DFT results

HfSnO4 in Pmmm, neutral Va_Hf center (site 2 of 2), 24-atom cell, chemical potentials of the pure elements; r²SCAN-L (remark: doubtful: it includes the strain energy of another functional's geometry); formation energy E_f 17.92 eV
La4BiAsSe2 in P2/m, neutral Bi_i center, 32-atom cell, chemical potentials of the pure elements; r2SCAN; formation energy E_f 3.08 eV
Ba2MgAg3Zn4 in P-4m2, neutral Ag_Zn center (site 2 of 3), 30-atom cell, chemical potentials of the pure elements; SOGGA (remark: doubtful: it includes the strain energy of another functional's geometry); formation energy E_f 0.01 eV
WMo3Se8 in Imm2, neutral Mo interstitial, 24-atom cell, from the pure elements; r2SCAN (remark: doubtful: it includes the strain energy of another functional's geometry); formation energy E_f 3.40 eV
Mg2CdZnTe4 in Amm2, neutral Va_Te center (next to 1 Cd, 2 Mg and 1 Zn), 48-atom cell, chemical potentials of the pure elements; LDA (remark: doubtful: it includes the strain energy of another functional's geometry); formation energy E_f 2.95 eV
AgInGeO4 in I-4, neutral Ag_Ge center, 28-atom cell, chemical potentials of the pure elements; SOGGA11 (remark: doubtful: it includes the strain energy of another functional's geometry); formation energy E_f 6.61 eV
In4Ga3P7 in Cm, neutral In vacancy (site 1 of 4), 42-atom cell, from the pure elements; PET-OMat-S (machine-learned potential); formation energy E_f 3.60 eV
MnAu14Ge in Amm2, neutral Mn_Au center (site 6 of 7), 32-atom cell, chemical potentials of the pure elements; PET-OMat-S (machine-learned potential); formation energy E_f -0.46 eV